First-principles data

Within GGA-PBEsol, the (11-20) surface of wurtzite CuCl (space group P63mc) (7.4 Å film) is found to have a surface energy σ of 0.06 J m-2.
Within GGA-PBE, Nb$_2$Mn(0001) (space group P-3m1) (film thickness 5.7 Å) (remark: doubtful) is found to have a surface energy σ of 2.15 J m-2.
Within optB88-vdW, L12 Pt$_3$Zn(111) (space group Pm-3m) (film thickness 4.5 Å) (remark: doubtful: it includes the strain energy of another functional's geometry) is found to have a surface energy σ of 1.76 J m-2.
Within r²SCAN, ordered Zr$_{0.5}$Ti$_{0.5}$O$_2$(001) (space group C2/m) (film thickness 14.5 Å) (remark: doubtful: it includes the strain energy of another functional's geometry) is found to have a surface energy σ of 0.95 J m-2.
Within revPBE, PdPtSi$_2$(100) (space group Pmn2$_1$) (film thickness 5.4 Å) (remark: doubtful: it includes the strain energy of another functional's geometry) is found to have a surface energy σ of 1.32 J m-2.
Nb$_4$CN$_2$(100) (space group I4/mmm) (film thickness 6.6 Å) was studied in GGA-PBE, where its surface energy σ equals 1.63 J m-2.
ordered AlAs$_{0.5}$P$_{0.5}$(11-20) (space group P3m1) (film thickness 5.9 Å) was studied in LDA, where its surface energy σ equals 0.95 J m-2.
Within GGA-PBEsol, bronze-phase titania(100) (film thickness 5.8 Å) (remark: doubtful: a label or description may not fit the structure that was computed) is found to have a surface energy σ of 1.55 J m-2. When TiO2 (rutile, P42/mnm) is measured, the mean surface energy is 2.2 J/m² (anhydrous surface).